DFT results

crystal; system; method; remark; peak energy of the O K-edge absorption (5th of 5 peaks) [eV]
amorphous InGaZnO4; "O atom (neighbours Ga at 1.95 Å (which has 5 O), Zn at 2.06 Å (4 O), In at 2.12 Å (5 O), In at 2.29 Å (5 O); 1.58 Å from the defect) at an O vacancy (charge +2; the missing O was bonded to 1 In, 1 Ga and 2 Zn; nearest metals Ga at 2.0 Å, Zn at 2.1 Å, Zn at 2.2 Å, In at 2.4 Å and Ga at 3.5 Å), 1 eV broadening, energy scale calibrated to ZnO's measured peak"; r2SCAN with half a core hole; "such values missed their lab check; a learned potential made the glass"; 544.6